Cr5WOs2S8 in P1; DFT (r2SCAN); mean density of states in a window of roughly ±0.4 eV centred on EF 0.457 states/eV per atom; VRH shear modulus G 85.43 GPa; Hill-averaged Young's modulus 214.7 GPa; mixing enthalpy with respect to P-1 W3OsS4 and P-1 Cr3OsS4 4.332 meV/atom; Poisson's ratio from the Hill-averaged bulk and shear moduli 0.257; vL (polycrystal) 5.757 km/s
PtBaP2 in P2/m, Cu(Pt), sublattice concentration 1/8; DFT (r2SCAN); mean density of states in a window of roughly ±0.4 eV centred on EF 0.153 states/eV per atom
IrO2 in Pa-3, H(O), 12.5% H-doped; optB86b-vdW; mean density of states in a window of roughly ±0.4 eV centred on EF 0.527 states/eV per atom
BaNbNiAs2 in I-4m2, neutral Ba vacancy, 25-atom cell; hybrid DFT (HSE06); mean density of states in a window of roughly ±0.4 eV centred on EF 0.420 states/eV per atom
Ta2Co in I4/mcm, Sn substituting for Co, 1 in 8; hybrid DFT (HSE06); mean density of states in a window of roughly ±0.4 eV centred on EF 0.605 states/eV per atom
hexagonal ZrO in P-62m, Pt substituting for Zr (6-fold site), 1 in 27; rMS-RPBEl; mean density of states in a window of roughly ±0.4 eV centred on EF 0.224 states/eV per atom
ZnPt2Sc in I4/mmm, Sc(Pt)^×, 32-atom simulation cell; DFT (r2SCAN); mean density of states in a window of roughly ±0.4 eV centred on EF 0.348 states/eV per atom
Ag2Pd9Pt in P4/mmm, Ag(Pd)^× (site 2 of 4), 24-atom simulation cell; DFT (r2SCAN); mean density of states in a window of roughly ±0.4 eV centred on EF 1.196 states/eV per atom